r2SCAN meta-GGA gives the Cl_O-Si_Zr complex in monoclinic zirconium(IV) oxide [P21/c] (O site (3 × Zr, 2.05–2.16 Å), q = -1) (remark: such values missed their lab check, which had only other elements) an initial-state Zr 3d core-level binding energy shift relative to the pristine crystal for an atom 2.8 Å from the defect center of -0.06 eV, an initial-state Zr 3d core-level binding energy shift relative to the pristine crystal for an atom 3.4 Å from the defect center of 0.03 eV, an initial-state Zr 3d core-level binding energy shift relative to the pristine crystal for an atom 3.5 Å from the defect center of -0.44 eV, an initial-state Zr 3d core-level binding energy shift relative to the pristine crystal for an atom 3.6 Å from the defect center of -0.34 eV and an initial-state Zr 3d core-level binding energy shift relative to the pristine crystal for an atom 4.1 Å from the defect center of -0.41 eV.